Computed values

IrRuLaB2(100) surface in No. 119, 5.9 Å thick layer / SG4 (remark: doubtful) / electronic density of states near the Fermi level (within about 0.2 eV): 0.611 states/eV per atom
Zr2NiSi3 in Fmmm, neutral Zr vacancy (next to 2 Ni and 10 Si), 24-atom cell / MS-PBEl / electronic density of states near the Fermi level (within about 0.4 eV): 0.362 states/eV per atom
Cu2SrBaO3 in No. 2 / r2SCANh / theoretical band gap: 2.98 eV
SnNi3Pt4(100) surface in No. 139, 3.9 Å thick layer / HSE06 (remark: doubtful: the cells may be in different spin or electronic states, so their differences needn't come from the stated change) / electronic density of states near the Fermi level (within about 0.2 eV): 0.345 states/eV per atom / spin polarisation near the Fermi level: -18.11 % / largest local magnetic moment (spin contribution): 1.322 μB
TaAlMg4O8 in No. 216, Hf on the Ta site (Hf_Ta), site fraction 1/4 / r²SCAN / theoretical maximum gap around the Fermi energy: 5.066 eV / theoretical E_gap (HOMO-LUMO): 0.000 eV
GeSbTe3 in No. 160, nanosheet, 1 layer thick / r2SCAN+rVV10 / cleavage energy: 0.36 J/m²
Y2GeSb(001) surface in No. 63, 6.1 Å thick layer / SG4 / workfunction: 3.34 eV
Ta5MoN6 in P31m, As substituting for N (next to 5 Ta), 1 in 18 / HISS / electronic density of states near the Fermi level (within about 0.4 eV): 0.194 states/eV per atom
rock-salt ThN(001) surface, 10.2 Å thick layer / HISS / theoretical band gap: 0.00 eV
Ca3Sb2P in P63 / BEEF-vdW / volume per atom: 30.6 Å3/atom
D019 YMg3, neutral interstitial H atom (H_i), supercell size: 24 atoms, chemical potential limit: Mg-rich / r²SCAN / energy of formation: -0.51 eV
Pt2Ni3Si2 in C2/m / SevenNet-0 (machine-learned potential) / volume per atom: 12.7 Å3/atom
CuAgCl8 in C2 / r2SCAN+D3(BJ) (remark: doubtful: two programs disagree under rev-vdW-DF2) / volume per atom: 27.0 Å3/atom
Mg2Pd3Sn in P-3m1 / BEEF-vdW / theoretical band gap: 0.00 eV
Ca3Sr2Ba(110) surface in No. 123, 9.7 Å thick layer / HSE06 / electronic density of states near the Fermi level (within about 0.2 eV): 1.249 states/eV per atom
VRuCoSi3 in R3m, neutral V interstitial, 24-atom cell / OFR2 / electronic density of states near the Fermi level (within about 0.4 eV): 0.480 states/eV per atom
NbTa2TiC4 in No. 99 / PET-OMAD-S (machine-learned potential) / lowest q = 0 optical phonon frequency ν_opt (minus sign if imaginary): 109.9 1/cm
ZrCo2P2 in P-3m1, (11-20) surface, 3.6 Å film / HSE06 / theoretical band gap: 0.00 eV
Ti10ON in No. 2 / HSE06 / theoretical band gap: 0.00 eV
Fe3O4 in No. 38, Zr on the Fe site (Zr_Fe) (site 1 of 2), site fraction 1/18 / vdW-DF-cx (remark: doubtful: it includes the strain energy of another functional's geometry) / ΔE_sub: -6.24 eV
SnAu2BaS4 in No. 23 / r²SCAN / formation energy: -0.90 eV/atom
ZnAgSr2 in No. 123, neutral Ag-site vacancy (V_Ag), 32-site supercell / r²SCAN / electronic density of states near the Fermi level (within about 0.4 eV): 0.726 states/eV per atom
GaCrSe3 in No. 2 / rVV10 / largest local magnetic moment (spin contribution): 2.925 μB
TaCaNO2 in No. 26 / PBEsol / volume per atom: 12.5 Å3/atom